rev-vdW-DF2 gives KBi(CO$_{3}$)$_{2}$ (P2$_{1}$, no. 4) a net magnetization of 0.00 μ_B/atom. r²SCAN predicts that Ta2Tc5Ge2 (I4/mmm) has a net magnetization of 0.00 μ_B/atom. r2SCAN+rVV10 gives ThOBr (P4/nmm, no. 129) a net magnetization of 0.25 μ_B/atom. r²SCAN gives Cr$_{4}$AlB$_{4}$ (Immm, no. 71) a net magnetization of 0.00 μ_B/atom. r²SCAN gives Sr$_{2}$Rh$_{3}$Ir$_{2}$B$_{4}$ (Cmmm, no. 65) a net magnetization of 0.00 μ_B/atom. r²SCAN predicts that Mg3(SO4)2(OH)2 (P43212) has a net magnetization of 0.00 μ_B/atom. r²SCAN gives Ti$_{5}$HgB$_{8}$ (R$\bar{3}$m, no. 166) a net magnetization of 0.00 μ_B/atom. r²SCAN predicts that AgTe$_{3}$ (R$\bar{3}$m, no. 166) has a net magnetization of 0.00 μ_B/atom.